| formula | case | theory | remark | result |
|---|---|---|---|---|
| a shorted capacitor of tetragonal (P4mm) PbTiO3 (001) between SrO-ended SrVO3(001) electrodes | 17 cation planes thick, ending in TiO2, cubic perovskite SrVO3 strained to fit the film, abrupt single-domain model, planes counted from the interface that the polarization points away from | r2SCAN+rVV10 | not checked against measurements | density of states at the Fermi level in cation plane 7 8.3e-06 per eV per cation; density of states at the Fermi level in cation plane 8 5.1e-05 per eV per cation; density of states at the Fermi level in cation plane 9 0.00051 per eV per cation; density of states at the Fermi level in cation plane 10 0.00052 per eV per cation; density of states at the Fermi level in cation plane 11 0.047 per eV per cation; density of states at the Fermi level in cation plane 12 0.0026 per eV per cation |
| P4mm BaTiO3(001) slab between two RuO2-terminated SrRuO3(001) electrodes held at the same potential | 17 cation planes thick, ending in BaO, cubic perovskite SrRuO3 strained to fit the film, abrupt single-domain model, with Pb in place of all the outermost cations at its top interface, polarized away from the top interface, planes counted from the interface that the polarization points away from | r2SCAN+rVV10 | not checked against measurements | density of states at the Fermi level in cation plane 7 1.5e-06 per eV per cation; density of states at the Fermi level in cation plane 8 2.6e-06 per eV per cation; density of states at the Fermi level in cation plane 9 1.5e-07 per eV per cation; density of states at the Fermi level in cation plane 10 1.4e-05 per eV per cation; density of states at the Fermi level in cation plane 11 1.4e-06 per eV per cation; density of states at the Fermi level in cation plane 12 0.00025 per eV per cation |
| a shorted capacitor of tetragonal (P4mm) BaTiO3 (001) between O-ended RuO2(110) electrodes | 11 cation planes thick, ending in TiO2, rutile RuO2 strained to fit the film, abrupt single-domain model, planes counted from the interface that the polarization points away from | r2SCAN+rVV10 | not checked against measurements | density of states at the Fermi level in cation plane 7 7.7e-05 per eV per cation; density of states at the Fermi level in cation plane 8 1.8e-05 per eV per cation; density of states at the Fermi level in cation plane 9 0.0011 per eV per cation; density of states at the Fermi level in cation plane 10 0.00098 per eV per cation; density of states at the Fermi level in cation plane 11 0.066 per eV per cation |
| parallel-plate capacitor of wurtzite-type Ga0.67Sc0.33N(0001) with both Pt(111) plates grounded | 8 cation planes thick, ordered alloy with zigzag chains of the rarer cation, fcc Pt strained to fit the film, abrupt single-domain model, planes counted from the interface that the polarization points away from | r2SCAN+rVV10 | not checked against measurements | density of states at the Fermi level in cation plane 7 0.016 per eV per cation; density of states at the Fermi level in cation plane 8 0.039 per eV per cation |
| wurtzite-phase GaN (0001) layer between two grounded N-terminated MoN (0001) contacts | 8 cation planes thick, NiAs-type MoN strained to fit the film, abrupt single-domain model, planes counted from the interface that the polarization points away from | r2SCAN+rVV10 | not checked against measurements; an electrode reconstructed | density of states at the Fermi level in cation plane 7 0.0070 per eV per cation; density of states at the Fermi level in cation plane 8 0.012 per eV per cation |
| a shorted capacitor of wurtzite Al0.67Sc0.33N (0001) between Hf-ended HfN(111) electrodes | 8 cation planes thick, ordered alloy with zigzag chains of the rarer cation, rock-salt HfN strained to fit the film, abrupt single-domain model, planes counted from the interface that the polarization points away from | r2SCAN+rVV10 | not checked against measurements | density of states at the Fermi level in cation plane 7 0.0054 per eV per cation; density of states at the Fermi level in cation plane 8 0.018 per eV per cation |
| short-circuited Al(111)/Pca2_1-Hf0.5Zr0.5O2(001)/Al(111) heterostructure | 8 cation planes thick, ordered alloy, fcc Al strained to fit the film, abrupt single-domain model, polarization counted from cubic fluorite, planes counted from the interface that the polarization points away from | r2SCAN+rVV10 | not checked against measurements; the electrode is strained by up to 6.9% | density of states at the Fermi level in cation plane 7 0.015 per eV per cation; density of states at the Fermi level in cation plane 8 0.32 per eV per cation |
| a shorted capacitor of tetragonal (P4mm) BaTiO3 (001) between Pd(001) electrodes | 17 cation planes thick, ending in BaO, fcc Pd strained to fit the film, abrupt single-domain model, planes counted from the interface that the polarization points away from | r2SCAN+rVV10 | not checked against measurements | density of states at the Fermi level in cation plane 7 9.4e-07 per eV per cation; density of states at the Fermi level in cation plane 8 6.5e-06 per eV per cation; density of states at the Fermi level in cation plane 9 7e-08 per eV per cation; density of states at the Fermi level in cation plane 10 3.6e-06 per eV per cation; density of states at the Fermi level in cation plane 11 8.1e-08 per eV per cation; density of states at the Fermi level in cation plane 12 4.2e-05 per eV per cation |
| a shorted capacitor of tetragonal (P4mm) BaTiO3 (001) between TiC(001) electrodes | 16 cation planes thick, ending in TiO2 below and BaO above, rock-salt TiC strained to fit the film, abrupt single-domain model, polarized away from the top interface, planes counted from the interface that the polarization points away from | r2SCAN+rVV10 | not checked against measurements; the electrode is strained by up to 8.2% | density of states at the Fermi level in cation plane 7 0.0013 per eV per cation; density of states at the Fermi level in cation plane 8 0.092 per eV per cation; density of states at the Fermi level in cation plane 9 0.0013 per eV per cation; density of states at the Fermi level in cation plane 10 0.12 per eV per cation; density of states at the Fermi level in cation plane 11 0.0018 per eV per cation; density of states at the Fermi level in cation plane 12 0.17 per eV per cation |
| shorted FeCAP made of (001)-oriented Pca21 ZrO2 and (111)-oriented, nitrogen-terminated TaN electrodes | 8 cation planes thick, rock-salt TaN strained to fit the film, abrupt single-domain model, polarization counted from cubic fluorite, polarity named as it started, planes counted from the interface that the polarization points away from | r2SCAN+rVV10 | not checked against measurements; the film didn't stay uniform, so its phase and any polarization are only the starting ones; an electrode reconstructed | density of states at the Fermi level in cation plane 7 0.00075 per eV per cation; density of states at the Fermi level in cation plane 8 0.020 per eV per cation |
| a shorted capacitor of wurtzite AlN (0001) between RuAl(110) electrodes | 8 cation planes thick, CsCl-type RuAl strained to fit the film, abrupt single-domain model, planes counted from the interface that the polarization points away from | r2SCAN+rVV10 | not checked against measurements; the electrode is strained by up to 6.2%; an electrode reconstructed | density of states at the Fermi level in cation plane 7 0.0051 per eV per cation; density of states at the Fermi level in cation plane 8 0.017 per eV per cation |
| short-circuited V(110)/Pca2_1-HfO2(001)/V(110) heterostructure | 8 cation planes thick, bcc V strained to fit the film, abrupt single-domain model, polarization counted from cubic fluorite, planes counted from the interface that the polarization points away from | r2SCAN+rVV10 | not checked against measurements | density of states at the Fermi level in cation plane 7 0.028 per eV per cation; density of states at the Fermi level in cation plane 8 0.29 per eV per cation |